Simulation summary

r2SCAN + SOC gives FeFr₂F₆ (I4/mmm) a magnetocrystalline anisotropy constant of -0.95 MJ/m³ and an anisotropy energy E_ani of -1.1 meV per magnetic atom.
r2SCAN + SOC gives Mn₃ScB₂ (P6/mmm) a magnetocrystalline anisotropy constant of -0.96 MJ/m³ and an anisotropy energy E_ani of -0.14 meV per magnetic atom.
r2SCAN + SOC gives RuNiVGe (I-4m2) a magnetocrystalline anisotropy constant of 0.19 MJ/m³, an anisotropy energy E_ani of 0.059 meV per magnetic atom, a μ₀H_a of 2.1 T, a hardness parameter κ of 2.20 and a theoretical maximum energy product of 10 kJ/m³.
r2SCAN + SOC gives Zr2VSi2 (P4/mbm) a magnetocrystalline anisotropy constant of 0.099 MJ/m³ and an anisotropy energy E_ani of 0.053 meV per magnetic atom.
r2SCAN + SOC gives Pt₃Pd₄Mn₂ (C2/m) a magnetocrystalline anisotropy constant of 2.14 MJ/m³ and an anisotropy energy E_ani of 0.90 meV per magnetic atom.
r2SCAN + SOC predicts that sodium ferric sulfate (NaFe(SO₄)₂) (C2/m) has a magnetocrystalline anisotropy constant of 0.059 MJ/m³ and an anisotropy energy E_ani of 0.054 meV per magnetic atom.
r2SCAN + SOC predicts that SnCoBa (P4/nmm) has a magnetocrystalline anisotropy constant of 0.034 MJ/m³ and an anisotropy energy E_ani of 0.018 meV per magnetic atom.
r2SCAN + SOC gives MnFeIrAl (F-43m) a magnetocrystalline anisotropy constant of -3.46 MJ/m³ and an anisotropy energy E_ani of -0.57 meV per magnetic atom.